gas-phase dissociative ionization e⁻ + Se(NH2)(NHtBu) → Se(NHtBu)⁺ + NH2 + 2 e⁻ by PBE0-D3(BJ)//ωB97X-D3(BJ) (remark: not checked against measurements) => minimum energy thermochemically required for the reaction at 0 K 9.94 eV
monoclinic HfO2(001) with 7.6 bridging OH nm⁻², etch step *Hf + *OH + HF(g) + NH3(g) → *Hf-F + H2O(g) + NH3(g) (HF turning OH into H2O, with NH3 as the proton's relay), simulation cell with a 1.06 nm² cross-section parallel to the surface by ωB97M-V//r²SCAN+rVV10 (remark: not checked against measurements; a barrierless path may exist; a higher saddle may lie on the way; the product is barely a minimum; the saddle covers only a later part of the step; the saddle covers only part of the step) => reverse barrier from the adsorbed products 0.04 eV
alpha-cristobalite SiO2 (101) surface carrying 4.9 × 10¹⁴ single silanols/cm², band of the O-H stretch of weakly hydrogen-bonded OH bonded to Hf and Si (one mode per cell) at the reacting site after the step O-HfCl3* + MeOH → O-HfCl2(OMe)* + HCl (earlier: HfCl4 binds at O-H and loses Cl as HCl), cell covering 1.6 square nanometres by GGA-PBEsol (remark: not checked against measurements; the product may have lower forms) => absolute IR intensity A per cell (E-field perpendicular to the surface) 2.9 km/mol
cleavage of SiH2I2* into SiH2I* and I* on the (111) face of Ni/Si-terminated NiSi predosed with 1.9 acac per square nanometre, 1.54 nm² cell, acac: acetylacetonate by RPBE//rev-vdW-DF2 (remark: any barrier to entering the layer is left out; no saddle was found on the path) => E_max(proposed path) − E(gas-phase reactant) 0.74 eV
W (Pm-3n, no. 223), interstitial chlorine atom (Cl_i), p(HCl) = p(H2) = 1 bar, assuming no compound formation by r²SCAN (remark: not checked against measurements) => log₁₀ solubility of Cl (Cl/host atomic ratio) at 100 °C -104.8, log₁₀ solubility of Cl (Cl/host atomic ratio) at 400 °C -60.6, log₁₀ solubility of Cl (Cl/host atomic ratio) at 800 °C -40.0
1T-HfS2 (P-3m1, no. 164), gold substitutional on hafnium (AuHf) by r²SCAN+rVV10 => d_min(Au–S), q = -3 2.31 angstrom, distance of the Au atom from the lattice site, charge -3 1.45 angstrom
Si3≡Si• dangling bond near the Al2O3/Si(001) interface, 0.9 Å into the Si from interface 1, the upper (001) face of Si against Al2O3, total charge -1, reaction: Si-H + H in a bond of the channel → bare Si + H2 by HSE06 + transition-state theory with a kT/h prefactor (remark: one path at one site in one model; the bonds that change differ from those named; this method missed its lab check) => order of magnitude, log10(k/s⁻¹), of the forward rate with zero-point vibrational energy correction at 125 °C -11.7, order of magnitude, log10(k/s⁻¹), of the forward rate with zero-point vibrational energy correction at 400 °C -1.4
4H-SiC (P63mc), Al on Si's site next to interstitial O, in its lowest form at each charge by HSE (remark: not checked against measurements) => change in defect formation energy at -1.5% volumetric strain under hydrostatic deformation, charge state -1, Fermi level at the VBM 302 meV, change in defect formation energy at +1.5% volumetric strain under hydrostatic deformation, charge state -1, Fermi level at the VBM -296 meV, strain-induced shift in formation energy under -2% in-plane biaxial strain on (001), q = -1, EF = E_VBM 881 meV, strain-induced shift in formation energy under +2% in-plane biaxial strain on (001), q = -1, EF = E_VBM -1019 meV, strain-induced shift in formation energy for the lowest-energy defect orientation, uniaxial stress along [100], -1% strain, q = -1, EF = E_VBM -22 meV, strain-induced shift in formation energy for the lowest-energy defect orientation, uniaxial stress along [100], +1% strain, q = -1, EF = E_VBM -293 meV